{"formula": "Sr6ZrO8", "sg": "Fm-3m, No. 225", "case": "at p = 8 GPa", "xc": "PBEsol", "volume [Å³/atom]": 15.9}
{"formula": "BaSnV2O8", "sg": "P-3m1, No. 164", "xc": "r2SCAN", "remark": "doubtful", "hole mass (harmonic mean over directions) [m_e]": 2.061}
{"formula": "Y2S2Se", "sg": "Immm, No. 71", "case": "shear strain of +6.75% between the [010] and [100] directions", "xc": "r2SCAN", "remark": "without LO-TO splitting", "highest zone-center phonon frequency [cm-1]": 310}
{"formula": "SnPt3S8", "sg": "C2/m, No. 12", "xc": "PET-MAD-S 1.6+D3(BJ) (machine-learned potential)", "formation energy [eV/atom]": -0.56}